Simulation summary

orthorhombic ordered GaP0.125As0.875 [#35] by CAM-B3LYP → calculated largest gap near EF 3.751 eV, calculated E_gap (HOMO-LUMO) 3.751 eV
rhombohedral Ti3Ni4 [#148], sodium replacing nickel (14-fold site), 1 in every 16 substituted by TM (remark: doubtful: it includes the strain energy of another functional's geometry) → substitution energy 2.81 eV
Mg3ZnO4 [P4/nmm], (100) surface, 7.5 Å film by DFT-PBEsol → calculated lowest direct band-gap energy E_dir 1.021 eV
tetragonal Y5Ag [#123] by HSEsol → near-Fermi-level density of states (DOS, window half-width ≈ 0.4 eV) 1.199 states/eV per atom
tetragonal CdFe2O4 [#141], neutral iron-site vacancy, periodic cell with 28 atoms by MS1 → net μ_spin per cell 2 μ_B, max. atomic spin moment ms 4.087 μ_B
CaAu2GaAl [P4/nmm], neutral Ga vacancy, 30-atom cell, from the pure elements by r²SCAN+D3(BJ) (remark: doubtful) → ΔEf 1.38 eV
(100) tetragonal LaRu2Ge2 surface [#139], slab thickness = 8.5 Å by HSE12s (remark: doubtful: it includes the strain energy of another functional's geometry) → specific surface energy 2.02 J/m2
ZnInGa, (001) film, about 12 Å thick, orientation given in the ordered crystal's axes, with cadmium in place of the outermost gallium by DFT-r2SCAN (remark: doubtful) → near-Fermi-level density of states (DOS, window half-width ≈ 0.2 eV) 0.404 states/eV per atom
(001) orthorhombic SrTeO4 surface [#60], slab thickness = 7.6 Å by TASK → calculated lowest direct band-gap energy E_dir 3.612 eV
monoclinic In3SbTe6 [#11], tin replacing antimony, 1 in every 4 substituted by HSE06+D3(BJ) → calculated E_gap (HOMO-LUMO) 0.000 eV
monoclinic SO3 [#14], niobium replacing sulfur, 1 in every 8 substituted by OFR2 → net μ_spin per cell 1 μ_B, max. atomic spin moment ms 0.639 μ_B
(11-20) rhombohedral AgSn2Sb surface [#166], slab thickness = 4.2 Å by PET-OMat-S (machine-learned potential) → specific surface energy 0.32 J/m2
triclinic Co3Cu3Al8 [#2], neutral copper-site vacancy (10-fold site), 28 atoms per supercell, pure elements as reference by SOGGA11 (remark: doubtful: it includes the strain energy of another functional's geometry) → ΔEf 0.39 eV
tetragonal MgCoGe [#129] by DFT-r2SCAN → near-Fermi-level density of states (DOS, window half-width ≈ 0.2 eV) 0.482 states/eV per atom
(10-11) trigonal Eu2O2S surface [#164], slab thickness = 11.9 Å by HISS → max. atomic spin moment ms 5.948 μ_B
monoclinic K2YScTe4 [#10] by DFT-r2SCAN → calculated largest gap near EF 1.341 eV, calculated E_gap (HOMO-LUMO) 1.341 eV